DFT results

HSE06+D3(BJ)//r2SCAN+rVV10 run on cluster of 4 aluminum atoms on a silanized, (101)-oriented α-cristobalite SiO2 substrate with 2.4 trimethylsilyloxy and 2.4 OH groups per square nanometre, no chemical reaction with the support (remark: the same calculation in r2SCAN+rVV10 missed its lab check; may include a change of the surface itself; an atom lies within the surface; rests on an intact structure that is metastable against reacting with the surface; the flat form isn't level) finished: E(heaped or upright) − E(flat-lying) = -0.74 eV
r2SCAN ΔSCF on r2SCAN+rVV10 geometries run on hydroxylated m-ZrO2(-111) slab with 4.5 bridge-bonded OH per nm² of surface, C atom (bonded to 2 N, and to Zr of the surface) of intact adsorbed 1,3-dimethylimidazol-2-ylidene, adsorption density 0.75 nm⁻² (remark: its lab check passed, but had no case like this; a bond of the surface opens) finished: C 1s binding energy (referenced to the vacuum level of the adsorbate-free surface, calibrated to one measured line) = 290.38 eV
PBE0-D3(BJ)/SMD//B3LYP-D4 run on ethylenediamine-mediated hydrolysis of the organosilicate low-k model compound Si(OSiH3)(OH)2–CH3 at its Si–C bond in aqueous medium, 3 additional explicit H₂O, etchant at 1 mol L⁻¹, associative reaction path (remark: this method missed its lab check) finished: activation free energy at 25 °C (largest rise from the reactants or any earlier minimum) = 147.8 kJ/mol, per-bond log10 TST rate (rate in s⁻¹) for 1 M etchant at T = 25 °C = -13.1
r2SCAN + transition-state theory with a kT/h prefactor run on an O vacancy near the interface of GeO2 on Ge(001), 0.6 Å into the amorphous GeO2 from interface 1, total charge 0, reaction: among the atoms of Ge-Ge + HCl, a step that breaks Ge-Ge and O-H and forms Ge-Cl, Ge-O, Ge-H and Ge-O (remark: one path at one site in one model; a more direct path may be much lower; may include a change elsewhere in the stack; not checked against measurements) finished: base-10 logarithm of the zero-point-corrected forward rate in s⁻¹ at 125 °C = 9.6, base-10 logarithm of the zero-point-corrected forward rate in s⁻¹ at 400 °C = 11.2, decadic logarithm of the ZPVE-corrected rate constant of the reverse reaction in s⁻¹ at 125 °C = -12.7, decadic logarithm of the ZPVE-corrected rate constant of the reverse reaction in s⁻¹ at 400 °C = -2.0
PBEsol on HSE06 geometries run on diamond cubic Si (Fd-3m), Se on Si's site next to interstitial F, charge 0, spin 1/2, about Cs symmetry, nucleus: Si with 3 Si at 2.34 Å and 1 Se at 2.41 Å, 4.15 Å from the atom with the most spin (remark: probably depends on the cell's size; sensitive to the k-mesh; the isotropic part lacks core polarization) finished: ²⁹Si a_iso = -3.56 MHz, b(²⁹Si) (A∥ = a + 2b) = -5.08 MHz
r2SCAN ΔSCF on r2SCAN+rVV10 geometries run on bixbyite In2O3 exposing an adsorbate-free (111) plane, C atom (bonded to 3 H and Si; C-Si 1.86 Å) of intact adsorbed SiMe3(NMe2), adsorption density 0.56 nm⁻² (remark: its lab check passed, but had no case like this) finished: C 1s binding energy (referenced to the vacuum level of the adsorbate-free surface, calibrated to one measured line) = 289.17 eV
harmonic transition-state theory on optB88-vdW//rev-vdW-DF2 run on reaction Al(C2H5)(EtCp)* → Al(EtCp)* + C2H5* on Al-terminated Ni2Al3(10-11) (remark: the same calculation in rev-vdW-DF2 missed its lab check on barriers; an adsorbate's ring lies on the surface, and has nearly left its metal; the barrier may be too low, as DFT didn't follow the whole path; the barrier may be far too high, as the path may not begin at the reactant's lowest pose) finished: log10 kf(200 °C) in s⁻¹ = 7.0, log10 kf(300 °C) in s⁻¹ = 8.1, log10 kf(400 °C) in s⁻¹ = 8.9
optB88-vdW//rev-vdW-DF2 run on conversion of adsorbed 1,5-cyclooctadiene into cyclo[CH2CH2CHCHCH2CHCHCH]* and H* on Ir(100), cod: 1,5-cyclooctadiene (remark: not checked against measurements) finished: reaction energy at infinite separation of the adsorbed species = -0.64 eV
RPBE on r2SCAN geometries run on TiN (#225), Os diffusing by the vacancy mechanism, occupying the Ti lattice site, associated with a missing Ti atom (remark: not checked against measurements; activation energies built on it missed their lab check) finished: migration energy for three-dimensional diffusion = 3.27 eV, E_saddle,max (solute hops) − E_min (solute–vacancy pair) = 3.20 eV
rev-vdW-DF2 run on bare rutile TiO2(110), ordered monolayer of the carboxylic acid C12H24O2 (R-COOH → RCOO* + H*, R = undecyl, H* on a surface anion) (remark: not checked against measurements; sensitive to the slab's thickness; a small difference, which magnifies errors; at one density or more, not every molecule is bonded to the surface; at one density or more, protons moved, so the layer isn't quite the equation's product) finished: differential reaction energy per molecule from 3.49 to 5.23 molecules/nm² (negative = favorable) = -1.7 eV
rev-vdW-DF2 run on unpassivated (110) face of rutile-structured SnO2, ordered monolayer of the carboxylic acid C19H38O2 (R-COOH → RCOO* + H*, R = octadecyl, H* on a surface anion), surface density 4.66 molecules per nm², 2 in each cell (remark: not checked against measurements; sensitive to the slab's thickness; not every molecule is bonded to the surface; protons moved, so the layer isn't quite the equation's product) finished: reaction energy per molecule relative to the uncoated surface and gas-phase molecules (negative = favorable) = -3.29 eV, area-normalized reaction energy with respect to the uncoated substrate and the vapor (negative values favorable) = -15.3 eV/nm²
transition-state theory on RPBE//r2SCAN+rVV10 run on hydroxylated m-HfO2(-111) (2.3 terminal OH nm⁻², 2.3 bridging OH nm⁻²), reaction O-H* + O-Zr(OH)3* → (O)2Zr(OH)2* + H2O (condensation; following O-H* + ZrCl4 → O-ZrCl3* + HCl and then O-ZrCl3* + H2O → O-ZrCl2(OH)* + HCl and then O-ZrCl2(OH)* + H2O → O-ZrCl(OH)2* + HCl and then O-ZrCl(OH)2* + H2O → O-Zr(OH)3* + HCl; the grafted Zr is bonded to two O and one OH of the surface), surface supercell of 1.31 nm² (remark: not checked against measurements; the products lie above the transition state) finished: log k (base 10, s⁻¹), 100 °C = -0.7, log k (base 10, s⁻¹), 200 °C = 1.9, log k (base 10, s⁻¹), 300 °C = 3.5, log k (base 10, s⁻¹), 400 °C = 4.7